Computed values

Compound; Symmetry; System; Functional; Remark; Result
amorphous Ga-Zn oxide (Ga:Zn = 5:1); -; Ga atom (bonded to 4 O at 1.82 to 1.86 Å) (the highest in coupling of 3 such), defect-free, quenched sample 3; HSE06 on r2SCAN geometries; "such values missed their lab check; a learned potential made the glass"; quadrupole coupling C_Q of ⁷¹Ga 16.1 MHz
zinc-blende GaAs; F-43m; H_i-Be_Ga pair, charge 0, atom: Be with 3 As at 2.22 to 2.23 Å, part of the defect; HSE06 ΔSCF on r2SCAN geometries; "such values missed their lab check, which had only other elements; one k-point can split like atoms by about 0.3 eV"; core-level Be 1s binding-energy shift (relative to Be on Ga's site at charge -1) 0.71 eV
tetragonal Nb4N3; I4/mmm; In impurity, element-rich limits at μi = μi(pure element) or where a vacancy formation energy reaches zero, other compounds neglected; optB86b-vdW on r2SCAN geometries; not checked against measurements; "equilibrium activation energy of diffusion as an interstitial, from its most stable site (Nb-rich) 6.68 eV; equilibrium activation energy of diffusion as an interstitial, from its most stable site (N-rich) 8.69 eV"
the gas-phase ligand exchange TiH2Br2 + SiH4 → TiH3Br + SiH3Br; -; -; CCSD(T)//ωB97X-D3(BJ); not checked against measurements; reaction enthalpy at 298 K 135.5 kJ/mol
a-In-Zn-O (cation ratio In:Zn = 5:1); -; "In atom (bonded to 5 O; 3.64 Å from the defect) at interstitial H (charge -1; as a hydroxyl; nearest metals Zn at 2.4 Å, In at 2.6 Å, In at 2.6 Å, In at 2.7 Å and In at 2.9 Å)"; r²SCAN; "not checked against measurements; a learned potential made the glass; metals trap two of the electrons, and in HSE06 such forms are almost never as stable as charge +1; includes a lasting rearrangement of the glass; without the cell's charged background, about 0.2 eV higher per unit of positive charge; with the core hole its sign may differ"; "initial-state In 1s binding-energy shift (relative to its element's mean in the defect-free film) 0.17 eV; initial-state In 1s binding-energy shift (relative to the same atom without the defect) 0.22 eV"
ligand-exchange pathway from Mo(CH3)2F4 + Al(CH3)3 to Mo(CH3)3F3 + Al(CH3)2F in the gas phase; -; -; r2SCAN-D4//ωB97X-D3(BJ); "not checked against measurements; a lower saddle may exist"; activation enthalpy at 298 K (from separated reactants, singlet path) -38.6 kJ/mol
monoclinic ZrO2; P2_1/c; Sc_Zr-Cl_O pair, most stable configuration of each charge state; r²SCAN; not checked against measurements; "relaxation volume (charge +2, Fermi level at the valence band top) 5.9 Å³; relaxation volume (charge +2, Fermi level at the conduction band bottom) 6.2 Å³; slope of the formation energy with tensile biaxial strain in the (001) plane (charge +2, Fermi level at the valence band top) -102 meV/%; slope of the formation energy with tensile strain under uniaxial stress along [100] (charge +2, Fermi level at the valence band top) -9 meV/%"
near-interface Si dangling bond backed by three N, Si3N4 on the polar faces of Al0.25Ga0.75N; -; 1.0 Å into the amorphous Si3N4 from interface 2, the N face, (000-1), of Al0.25Ga0.75N against Si3N4, total charge 0, reaction: Si-H + HF → Si-F + H2; r²SCAN; "one path at one site in one model; not checked against measurements"; "energy of the initial state relative to the neutral passivated site alone and HF in the gas -0.50 eV; energy of the transition state relative to the neutral passivated site alone and HF in the gas 1.38 eV; energy of the final state relative to the neutral passivated site alone and HF in the gas -0.37 eV; reaction energy from separated reactants to separated products -1.46 eV"
β-Si3N4(10-10) with 4.5 NH2 and 4.5 NH per nm²; -; band of the antisymmetric N-H stretch of NH2 bonded to Si (one mode per cell) at the reacting site after the step N-H* + Hf(NMe2)4 → N-Hf(NMe2)3* + HNMe2, 1.3 nm² cell; PBEsol; "not checked against measurements; the product may have lower forms; rough, from few k-points"; infrared intensity (per cell, summed over both in-plane directions) 53 km/mol
6-layer stack of BN in Ab Ca Ab Bc Ca Ab stacking; -; stacking order: bottom → top, anions: uppercase; rev-vdW-DF2; not checked against measurements; calculated band gap 3.92 eV
cubic Au; Fm-3m; C_i migration, path: the lowest for long-range travel; PBEsol; this method missed its lab check; "lowest principal value of the saddle's elastic dipole less the ground state's orientation average (positive if it expands the crystal) -4.4 eV; middle principal value of the saddle's elastic dipole less the ground state's orientation average (positive if it expands the crystal) 1.3 eV; highest principal value of the saddle's elastic dipole less the ground state's orientation average (positive if it expands the crystal) 1.3 eV"
splitting of HCOOH* into HCO* and OH* on the (111) face of iridium with preadsorbed chlorine at 7.8 × 10¹⁴ cm⁻²; -; A = 1.03 nm²; RPBE//rev-vdW-DF2; "not checked against measurements; the layer rearranges into a higher form than its reference, and a lower one may exist; the search may have missed a lower arrangement of the layer"; reaction energy (each species adsorbed separately) 1.51 eV
amorphous mixed oxide of indium, gallium and zinc in the atomic proportions 1:3:2; -; "O atom (bonded to 1 In and 2 Ga; 3.05 Å from the defect) at interstitial H (charge -1; as a hydroxyl; nearest metals Ga at 2.4 Å, Ga at 2.7 Å, Ga at 2.7 Å, In at 2.7 Å and In at 2.8 Å)"; r²SCAN; "not checked against measurements; a learned potential made the glass; metals trap two of the electrons, and in HSE06 such forms are almost never as stable as charge +1; without the cell's charged background, about 0.2 eV higher per unit of positive charge; with the core hole its sign may differ"; "initial-state O 1s binding-energy shift (relative to its element's mean in the defect-free film) 0.06 eV; initial-state O 1s binding-energy shift (relative to the same atom without the defect) 0.07 eV"
intermediate of the gas-phase ligand exchange MnCp2 + AlCl3 → MnCpCl + AlCpCl2; -; sextet, with both the old and the new bonds; PBE0-D3(BJ)//ωB97X-D3(BJ); "not checked against measurements; a ground state's spin is unsure"; enthalpy at 298 K relative to the separated reactants -129.5 kJ/mol
isolated slab with 6 metal-atom layers built from bulk P21/c ZrO2 in the (-111) orientation; -; 2 H2O per face per 44 Å² cell, 2 Al_Zr and 1 O vacancy, second-layer cation dopants; one-shot HSE06 on r2SCAN+rVV10 orbitals and geometries; the same calculation in r2SCAN+rVV10 missed its lab check; segregation energy from the film's middle (negative if favorable) -0.349 eV per Al
Bi/V(110), single adatom at a close-packed step; -; -; transition-state theory on r2SCAN+rVV10 with PBEsol's prefactor; "this method missed its lab check on barriers; the search for paths was incomplete; the adatom is metastable, as it's lower once it enters or rearranges the surface"; "rate per path of hopping along the step's foot (25 °C) 500000 s⁻¹; rate per path of hopping along the step's foot (100 °C) 9.9e+06 s⁻¹; rate per path of hopping along the step's foot (250 °C) 3e+08 s⁻¹; rate per path of hopping along the step's foot (400 °C) 2e+09 s⁻¹"